compound & symmetry & system & method & result \\
\hline
Cu$_2$InAlTe$_4$ & I-4 & Nb on the Cu site & r2SCAN+rVV10, against HSE06's band edges & donor level below the CBM 0.51 eV; defect acceptor level above the valence band edge 1.03 eV; energy separation between the deepest defect level and the nearest band edge 0.60 eV; defect-related photoluminescence (PL) peak energy 0.00 eV; classical capture barrier 0.01 eV \\
Sc2O3 & R-3c & V on Sc's site & r2SCAN, against HSE06's band edges & donor level below the CBM 2.94 eV; defect acceptor level above the valence band edge 4.17 eV; energy separation between the deepest defect level and the nearest band edge 2.94 eV; defect-related photoluminescence (PL) peak energy 2.05 eV; classical capture barrier 1.02 eV \\
Ca$_3$MgO$_4$ & Cmmm & Cl interstitial defect & r2SCAN, against HSE06's band edges & donor level below the CBM 2.84 eV; defect acceptor level above the valence band edge 2.77 eV; energy separation between the deepest defect level and the nearest band edge 2.77 eV \\
Al$_2$Ge$_2$O$_7$ & C2/c & Cl interstitial defect & r2SCAN, against HSE06's band edges & donor level below the CBM 3.24 eV; defect acceptor level above the valence band edge 2.38 eV; energy separation between the deepest defect level and the nearest band edge 2.38 eV \\